Simulation summary

Crystal	Space group	Case	Theory	Remark	Result
Sn$_2$Au$_2$LaBa	#164	-	r2SCAN meta-GGA	-	formation energy -0.87 eV/atom
SnTlCl$_3$	#161	neutral $\mathrm{V_{Tl}}$ defect, periodic cell with 30 atoms	r2SCAN meta-GGA	doubtful: it relaxed to a cell whose proportions differ from the given one's by over 8%	net μ$_{spin}$ per cell 0.778 μ_B; maximum local spin moment 0.183 μ_B
Na$_6$OTe$_2$(10$\bar{1}$0)	#164	slab thickness = 11.8 Å	MS0	-	ionization potential (IP) 4.65 eV
TaTiSb(100)	#139	slab thickness = 6.0 Å	HSE06 hybrid DFT	-	electronic DOS in a window of about ±0.2 eV centered on the Fermi energy 0.642 states/eV per atom
SnZr$_4$Se$_5$Te$_5$	#156	$\mathrm{Bi_{Te}}$ defect (site 5 of 5), sublattice concentration 1/15	r²SCAN+D3(BJ)	-	substitution energy 1.86 eV
La$_5$NO$_2$Se$_4$	#12	-	BEEF-vdW	-	computed E$_g$ 1.52 eV
Be$_2$SSe	#115	$\mathrm{P_{S}}$ defect, sublattice concentration 1/16	TASK	-	net μ$_{spin}$ per cell 1 μ_B; maximum local spin moment 0.242 μ_B
FeAgI$_4$	#82	neutral $\mathrm{V_{Fe}}$ defect, periodic cell with 30 atoms	revM06	not the ground state; doubtful	computed largest energy gap near the Fermi level 1.503 eV; computed energy gap between occupied and unoccupied states 1.503 eV